formula	space group	theory	remark	result
Sc6GaSi	P-6m2	PBEsol	-	formation energy -0.40 eV/atom
FeCo4Zn5	P4/mmm	PBEsol	doubtful: it relaxed to a cell whose proportions differ from the given one's by over 8%	volume 11.7 Å³/atom